First-principles data

single In adatom on free-standing monolayer h-BN with one B monovacancy under 2% biaxial tensile strain by HSE06+rVV10 on r2SCAN+rVV10 geometries (remark: the same calculation in r2SCAN+rVV10 missed its lab check) -> energy change from an adatom on the pristine sheet to the most stable site -6.04 eV, energy relative to an adatom on the pristine sheet at the transition state for passing through -5.40 eV
single Pt atom on freestanding 1T-HfSe$_2$ monolayer with one Se vacancy in the top Se layer by RPBE on r2SCAN+rVV10 geometries (remark: the same calculation in r2SCAN+rVV10 missed its lab check) -> energy relative to an adatom on the pristine sheet at the transition state for passing through -0.23 eV
one Al atom on free-standing monolayer 1T-ZrS2 with one S vacancy in the upper face by rev-vdW-DF2 on r2SCAN+rVV10 geometries (remark: the same calculation in r2SCAN+rVV10 missed its lab check) -> energy change from an adatom on the pristine sheet to the most stable site 0.02 eV, energy relative to an adatom on the pristine sheet at the transition state for passing through 1.73 eV
single W atom on S-deficient freestanding monolayer 1H-TaS$_2$, one S atom removed from the top surface by RPBE on rev-vdW-DF2 geometries (remark: the same calculation in r2SCAN+rVV10 missed its lab check) -> energy change from an adatom on the pristine sheet to the most stable site 0.05 eV
single Br atom interacting with a free-standing graphene sheet with one C vacancy by r2SCAN+rVV10 (remark: barely checked against measurements) -> lowest-energy-site energy relative to adsorption on the pristine layer -1.63 eV
single Cs atom on freestanding 1T-PtS$_2$ monolayer with one S vacancy in the top S layer by HSE06+rVV10 on r2SCAN+rVV10 geometries (remark: the same calculation in r2SCAN+rVV10 missed its lab check) -> energy change from an adatom on the pristine sheet to the most stable site -1.18 eV, energy relative to an adatom on the pristine sheet at the transition state for passing through 5.51 eV
one Sr atom on substrate-free monolayer 1H-MoS$_2$ with a Mo-centred vacancy including three of its first-shell S atoms (cut from the top face) by rev-vdW-DF2 on r2SCAN+rVV10 geometries (remark: the same calculation in r2SCAN+rVV10 missed its lab check) -> energy relative to an adatom on the pristine sheet at the transition state for passing through -0.49 eV
isolated W adatom on free-standing 1H-phase monolayer MoS$_2$ with one S vacancy in the top surface, strained biaxially by +6% (tensile) by RPBE on r2SCAN+rVV10 geometries (remark: the same calculation in r2SCAN+rVV10 missed its lab check) -> energy relative to an adatom on the pristine sheet at the transition state for passing through 0.47 eV